Relaxed structures from a DFT study of N on O's site next to N on O's site in ZrO2 (P21/c); at a 3-fold site of O

They can include metastable forms, forms that only their symmetry keeps from distorting, and reference structures, such as a clean host or a free molecule. Many lattices were held, and may come from another functional. Learned potentials proposed many of the starting structures, and made any amorphous part.

A supercell with the defect (2 N, 46 O and 24 Zr atoms, charge +1, net moment 1 μB), relaxed in r2SCAN:
72
Lattice="-6.0151 5.2249 5.2704 -6.0151 -5.2249 5.2704 3.43 0 10.5114" pbc="T T T"
O -3.448 0.936 3.393
Zr -1.788 -0.228 3.729
Zr -4.682 -2.837 4.16
Zr -4.677 2.376 4.181
O -3.021 -1.703 4.469
O -1.125 1.292 5.123
O -5.788 -1.277 5.407
O -0.742 -1.259 5.376
O -5.772 3.957 5.423
O -3.885 -3.589 6.025
O -3.896 1.679 6.028
Zr -2.236 -2.4 6.374
Zr -2.22 2.859 6.382
Zr -0.051 0.265 6.683
Zr -5.123 0.232 6.806
O -3.433 -0.919 7.129
O -6.676 -3.882 7.784
O -6.696 1.339 7.781
O -1.545 1.371 7.768
O -6.232 -1.317 8.031
O -1.045 -1.329 7.982
O -6.231 3.877 8.043
O 0.848 0.789 8.566
O -4.287 -4.218 8.66
O -9.514 0.905 8.661
O -4.3 1.004 8.682
Zr -7.801 -0.205 9.009
Zr -2.626 -0.223 8.983
Zr 2.584 -0.161 9.073
Zr -5.539 -2.797 9.418
Zr -5.564 2.402 9.471
O -3.845 -1.657 9.752
O -9.045 -1.644 9.797
N -4.099 3.906 10.18
O -7.106 1.298 10.407
O -1.935 1.26 10.374
O -1.476 -1.28 10.619
O -6.681 -1.244 10.652
O -4.836 -3.422 11.333
O 0.4 1.667 11.254
O -4.748 1.703 11.357
N -4.231 4.363 11.443
Zr -3.071 -2.387 11.626
Zr -2.923 2.707 11.637
Zr -0.792 0.176 12.033
Zr -11.124 0.216 12.126
Zr -5.957 0.215 12.063
O 0.906 -0.915 12.327
O -4.242 -0.884 12.367
O -9.503 -1.035 12.572
O -2.431 -3.916 13.033
O -7.546 1.339 13.05
O -2.352 1.269 13.061
O -1.909 -1.373 13.259
O -7.064 -1.332 13.277
O -2.037 3.873 13.266
O -5.216 0.857 13.983
Zr -8.602 -0.185 14.292
Zr -3.483 -0.234 14.262
Zr -6.355 -2.862 14.636
Zr -6.383 2.407 14.668
O -4.635 3.485 14.882
O -4.647 -1.785 14.955
O -2.821 -3.964 15.692
O -7.974 1.282 15.685
O -2.82 1.269 15.669
O -7.444 -1.306 15.879
O -5.636 1.723 16.569
Zr -3.934 -2.394 16.898
Zr -3.908 2.811 16.883
Zr -6.846 0.226 17.295
O -5.161 -0.934 17.63

A supercell with the defect (2 N, 46 O and 24 Zr atoms, charge +1, net moment 1 μB), relaxed in HSE06:
72
Lattice="-6.0151 5.2249 5.2704 -6.0151 -5.2249 5.2704 3.43 0 10.5114" pbc="T T T"
O -3.436 0.95 3.376
Zr -1.791 -0.231 3.729
Zr -4.677 -2.834 4.162
Zr -4.673 2.371 4.183
O -3.031 -1.686 4.49
O -1.112 1.293 5.116
O -5.803 -1.274 5.414
O -0.75 -1.257 5.381
O -5.784 3.96 5.43
O -3.88 -3.592 6.015
O -3.889 1.668 6.014
Zr -2.24 -2.396 6.374
Zr -2.227 2.861 6.38
Zr -0.048 0.272 6.679
Zr -5.119 0.233 6.809
O -3.441 -0.93 7.146
O -6.663 -3.883 7.777
O -6.686 1.337 7.776
O -1.532 1.372 7.761
O -6.244 -1.316 8.038
O -1.057 -1.328 7.989
O -6.24 3.877 8.048
O 0.859 0.8 8.549
O -4.283 -4.213 8.649
O -9.504 0.921 8.649
O -4.294 1.013 8.663
Zr -7.808 -0.209 9.011
Zr -2.628 -0.225 8.982
Zr 2.583 -0.158 9.08
Zr -5.535 -2.797 9.417
Zr -5.561 2.394 9.471
O -9.056 -1.633 9.813
O -3.853 -1.643 9.767
N -4.094 3.894 10.185
O -7.099 1.299 10.403
O -1.921 1.261 10.365
O -1.488 -1.281 10.627
O -6.694 -1.246 10.66
O 0.415 1.647 11.234
O -4.824 -3.437 11.311
O -4.736 1.672 11.326
N -4.249 4.335 11.444
Zr -3.076 -2.384 11.625
Zr -2.924 2.704 11.63
Zr -0.783 0.177 12.033
Zr -11.116 0.219 12.127
Zr -5.956 0.217 12.065
O -4.258 -0.907 12.39
O 0.893 -0.935 12.351
O -9.501 -1.031 12.575
O -2.417 -3.917 13.029
O -7.536 1.339 13.047
O -2.338 1.266 13.051
O -1.923 -1.371 13.267
O -7.077 -1.331 13.286
O -2.061 3.869 13.274
O -5.2 0.885 13.958
Zr -8.607 -0.183 14.293
Zr -3.487 -0.235 14.259
Zr -6.352 -2.863 14.636
Zr -6.38 2.406 14.672
O -4.649 3.507 14.91
O -4.663 -1.762 14.978
O -2.809 -3.959 15.683
O -7.962 1.281 15.681
O -2.808 1.274 15.663
O -7.454 -1.306 15.887
O -5.624 1.705 16.552
Zr -3.939 -2.391 16.899
Zr -3.909 2.814 16.883
Zr -6.84 0.228 17.297
O -5.175 -0.953 17.654

A supercell with the defect (2 N, 46 O and 24 Zr atoms, charge +1, net moment 1 μB), relaxed in PBEsol:
72
Lattice="-6.0151 5.2249 5.2704 -6.0151 -5.2249 5.2704 3.43 0 10.5114" pbc="T T T"
O -3.447 0.935 3.393
Zr -1.785 -0.234 3.727
Zr -4.682 -2.841 4.162
Zr -4.678 2.369 4.183
O -3.02 -1.704 4.473
O -1.123 1.289 5.124
O -5.792 -1.274 5.406
O -0.736 -1.26 5.372
O -5.772 3.96 5.425
O -3.887 -3.581 6.029
O -3.895 1.683 6.031
Zr -2.231 -2.394 6.372
Zr -2.215 2.864 6.383
Zr -0.047 0.266 6.681
Zr -5.124 0.237 6.807
O -3.434 -0.919 7.128
O -6.675 -3.881 7.785
O -6.696 1.338 7.781
O -1.543 1.371 7.77
O -6.236 -1.321 8.029
O -1.046 -1.332 7.981
O -6.234 3.873 8.038
O 0.853 0.787 8.561
O -4.289 -4.228 8.667
O -9.514 0.904 8.662
O -4.301 0.993 8.678
Zr -7.802 -0.215 9.007
Zr -2.623 -0.231 8.98
Zr 2.59 -0.164 9.081
Zr -5.541 -2.805 9.42
Zr -5.57 2.386 9.467
O -3.846 -1.662 9.751
O -9.045 -1.649 9.797
N -4.107 3.893 10.165
O -7.109 1.292 10.409
O -1.933 1.259 10.374
O -1.48 -1.277 10.619
O -6.682 -1.245 10.653
O -4.832 -3.423 11.331
O 0.403 1.666 11.251
O -4.747 1.703 11.35
N -4.234 4.365 11.413
Zr -3.069 -2.38 11.624
Zr -2.919 2.712 11.634
Zr -0.794 0.184 12.035
Zr -11.124 0.224 12.128
Zr -5.958 0.222 12.064
O 0.899 -0.918 12.335
O -4.245 -0.885 12.37
O -9.496 -1.023 12.564
O -2.429 -3.912 13.037
O -7.544 1.338 13.053
O -2.35 1.273 13.061
O -1.912 -1.372 13.26
O -7.062 -1.334 13.278
O -2.047 3.873 13.269
O -5.208 0.865 13.977
Zr -8.596 -0.191 14.29
Zr -3.479 -0.24 14.262
Zr -6.356 -2.872 14.635
Zr -6.383 2.401 14.673
O -4.641 3.493 14.9
O -4.652 -1.781 14.959
O -2.818 -3.962 15.696
O -7.971 1.283 15.686
O -2.818 1.27 15.67
O -7.448 -1.302 15.879
O -5.634 1.721 16.569
Zr -3.934 -2.385 16.898
Zr -3.907 2.819 16.883
Zr -6.854 0.233 17.296
O -5.169 -0.936 17.634

A supercell with the defect (2 N, 46 O and 24 Zr atoms, charge +1, net moment 1 μB), relaxed in RPBE:
72
Lattice="-6.0151 5.2249 5.2704 -6.0151 -5.2249 5.2704 3.43 0 10.5114" pbc="T T T"
O -3.452 0.929 3.402
Zr -1.787 -0.231 3.727
Zr -4.687 -2.842 4.159
Zr -4.681 2.372 4.181
O -3.016 -1.713 4.452
O -1.135 1.29 5.123
O -5.778 -1.277 5.405
O -0.734 -1.258 5.374
O -5.761 3.955 5.421
O -3.885 -3.59 6.033
O -3.897 1.68 6.037
Zr -2.234 -2.398 6.373
Zr -2.215 2.86 6.38
Zr -0.05 0.264 6.686
Zr -5.125 0.235 6.808
O -3.431 -0.916 7.118
O -6.684 -3.88 7.786
O -6.704 1.342 7.784
O -1.556 1.369 7.772
O -6.224 -1.319 8.03
O -1.034 -1.333 7.977
O -6.223 3.874 8.042
O 0.837 0.768 8.584
O -4.291 -4.226 8.674
O -9.522 0.895 8.671
O -4.3 1.001 8.699
Zr -7.8 -0.207 9.008
Zr -2.622 -0.229 8.984
Zr 2.587 -0.169 9.071
Zr -5.544 -2.802 9.419
Zr -5.562 2.403 9.473
O -3.841 -1.668 9.738
O -9.042 -1.65 9.785
N -4.101 3.909 10.177
O -7.112 1.295 10.408
O -1.95 1.261 10.378
O -1.464 -1.276 10.611
O -6.674 -1.241 10.649
O 0.388 1.685 11.268
O -4.85 -3.401 11.359
O -4.765 1.737 11.39
N -4.217 4.389 11.437
Zr -3.068 -2.382 11.625
Zr -2.922 2.718 11.642
Zr -0.796 0.182 12.031
Zr -11.125 0.217 12.127
Zr -5.959 0.22 12.06
O -4.225 -0.856 12.342
O 0.917 -0.895 12.302
O -9.504 -1.041 12.571
O -2.446 -3.914 13.034
O -7.557 1.337 13.05
O -2.363 1.275 13.068
O -1.897 -1.375 13.253
O -7.053 -1.338 13.271
O -2.022 3.877 13.263
O -5.234 0.827 14.01
Zr -8.595 -0.192 14.291
Zr -3.482 -0.238 14.263
Zr -6.356 -2.869 14.633
Zr -6.382 2.402 14.665
O -4.629 -1.811 14.927
O -4.618 3.459 14.853
O -2.83 -3.97 15.698
O -7.984 1.285 15.686
O -2.83 1.264 15.674
O -7.434 -1.302 15.871
O -5.645 1.742 16.585
Zr -3.932 -2.391 16.898
Zr -3.905 2.813 16.883
Zr -6.851 0.23 17.291
O -5.152 -0.918 17.608
